Simulation summary

ZrF4/Si2Cl6/H2 thermal ALD of ZrSi2 on the Si-terminated ZrSi2(021) surface (axes c < a < b), doses: 10 Pa for 2 s then 100 Pa for 10 s then 100 Pa for 10 s, with 5 s purges | a mean-field microkinetic model on rev-vdW-DF2 (worse than guessing on published processes) (remark: this model missed its lab check; some by-products' volatility is assumed; no growth of ZrSi2; that may be false, as this functional puts deposition too far uphill) | net Si loading per cycle at T = 300 °C: 0.00 atoms/nm² | net Zr loading per cycle at T = 300 °C: 0.00 atoms/nm² | net Si loading per cycle at T = 400 °C: -0.040 atoms/nm² | net Zr loading per cycle at T = 400 °C: -0.020 atoms/nm²
thermal ALD of Ti5Si3 on Si/Ti-terminated Ti5Si3(0001) using Ti(CH3)Cl3, Si2Cl6 and H2 in sequence, doses: 10 Pa for 2 s then 100 Pa for 10 s then 100 Pa for 10 s, with 5 s purges | a mean-field microkinetic model on optB88-vdW//rev-vdW-DF2 (worse than guessing on published processes) (remark: this model missed its lab check; growth from the precursor alone may be false; the model has no sink for the precursor's carbon, so any that stays limits growth; some by-products' volatility is assumed; saturation is unsure, as dense layers rebuild the surface; no growth of Ti5Si3, with solid TiC favoured; that may be false, as this functional puts deposition too far uphill) | net Si loading per cycle at T = 100 °C: 0.00 atoms/nm² | net Ti loading per cycle at T = 100 °C: 0.00 atoms/nm² | net Si loading per cycle at T = 300 °C: -0.034 atoms/nm² | net Ti loading per cycle at T = 300 °C: -0.056 atoms/nm²
thermal ALD of TiSi2 on Si/Ti-terminated C54-TiSi2(131) (axes a < b < c) from Ti(N(CH3)2)2Cl2, then Si2H6, doses: 10 Pa for 2 s then 100 Pa for 10 s, with 5 s purges | a mean-field microkinetic model on optB88-vdW//rev-vdW-DF2 (worse than guessing on published processes) (remark: this model missed its lab check; growth from the precursor alone may be false; the model has no sink for the precursor's carbon, so any that stays limits growth; saturation is unsure, as dense layers rebuild the surface; no growth of TiSi2, with solid SiC favoured; that may be false, as this functional puts deposition too far uphill) | net Si loading per cycle at T = 100 °C: 0.00 atoms/nm² | net Ti loading per cycle at T = 100 °C: 0.00 atoms/nm² | net Si loading per cycle at T = 200 °C: 0.00 atoms/nm² | net Ti loading per cycle at T = 200 °C: 0.00 atoms/nm²
thermal ALD of TiSi on Si-terminated TiSi(210) (axes b < c < a) from Ti(N(CH3)2)3Cp, then SiH4, then H2, doses: 10 Pa for 2 s then 100 Pa for 10 s then 100 Pa for 10 s, with 5 s purges | a mean-field microkinetic model on r2SCAN+rVV10//rev-vdW-DF2 (worse than guessing on published processes) (remark: this model missed its lab check; the model has no sink for the precursor's carbon, so any that stays limits growth; no growth of TiSi, with solid Si3N4 favoured; that may be false, as this functional puts deposition too far uphill) | net Si loading per cycle at T = 200 °C: 0.00 atoms/nm² | net Ti loading per cycle at T = 200 °C: 0.00 atoms/nm² | net Si loading per cycle at T = 400 °C: 0.028 atoms/nm² | net Ti loading per cycle at T = 400 °C: 0.014 atoms/nm²